Computed values

amorphous In-Ga oxide (In:Ga = 1:5), Ga atom (bonded to 6 O; 2.53 Å from the defect) at interstitial H (charge +1; as a hydroxyl; nearest metals Ga at 2.3 Å, In at 2.4 Å, Ga at 2.5 Å, In at 2.7 Å and Ga at 2.8 Å) by r²SCAN (remark: not checked against measurements; a learned potential made the glass; without the cell's charged background, about 0.2 eV higher per unit of positive charge; with the core hole its sign may differ) -> initial-state Ga 1s binding energy relative to the average for gallium in the defect-free film -0.24 eV, initial-state chemical shift of the Ga 1s XPS binding energy from the same atom's defect-free value 0.44 eV
In-Ga-O in the amorphous phase (In:Ga at. ratio 1:2), Ga atom (neighbours O at 1.95, 1.97, 1.98 and 2.12 Å; H at 1.59 Å; nearest metal Ga at 3.02 Å; 1.59 Å from the defect) at an O vacancy holding two H (charge 0; as two H on metals; the missing O was bonded to 3 Ga; nearest metals Ga at 1.9 Å, Ga at 2.3 Å, Ga at 2.4 Å, Ga at 2.9 Å and Ga at 3.0 Å) by r²SCAN (remark: not checked against measurements; a learned potential made the glass; with the core hole its sign may differ) -> initial-state Ga 1s binding energy relative to the average for gallium in the defect-free film 0.07 eV, initial-state chemical shift of the Ga 1s XPS binding energy from the same atom's defect-free value -0.36 eV
amorphous Ga-Zn oxide (Ga:Zn = 2:1), Ga atom (bonded to 4 O; 3.10 Å from the defect) at an O vacancy holding two H (charge +2; as one H on metal and a hydroxyl; the missing O was bonded to 2 Ga and 1 Zn; nearest metals Zn at 1.7 Å, Ga at 1.8 Å, Ga at 3.1 Å, Ga at 3.3 Å and Ga at 3.3 Å) by r²SCAN (remark: not checked against measurements; a learned potential made the glass; includes a lasting rearrangement of the glass; without the cell's charged background, about 0.2 eV higher per unit of positive charge; with the core hole its sign may differ) -> initial-state Ga 1s binding energy relative to the average for gallium in the defect-free film 0.67 eV, initial-state chemical shift of the Ga 1s XPS binding energy from the same atom's defect-free value -0.02 eV
amorphous In-Ga-Zn oxide (In:Ga:Zn = 1:4:1), Ga atom (bonded to 4 O; 3.50 Å from the defect) at an O vacancy holding two H (charge 0; as two H on metals; the missing O was bonded to 2 Ga and 1 Zn; nearest metals Ga at 1.8 Å, Ga at 2.4 Å, Zn at 2.6 Å, Ga at 3.0 Å and Ga at 3.6 Å) by r²SCAN (remark: not checked against measurements; a learned potential made the glass; includes a lasting rearrangement of the glass; with the core hole its sign may differ) -> initial-state Ga 1s binding energy relative to the average for gallium in the defect-free film -0.23 eV, initial-state chemical shift of the Ga 1s XPS binding energy from the same atom's defect-free value 0.09 eV